sapphire (Al<sub>2</sub>O<sub>3</sub>), Ga–Hf defect pair (Ga<sub>Al</sub>–Hf<sub>Al</sub>), charge -1 by DFT (r2SCAN) (remark: such values missed their lab check, which had only other elements) → initial-state Al 2p core-level binding-energy shift relative to the perfect crystal, averaged over 2 atoms 2.9 Å from the defect center -0.44 eV, initial-state Al 2p core-level binding-energy shift relative to the perfect crystal, averaged over 3 atoms 3.1 Å from the defect center -0.64 eV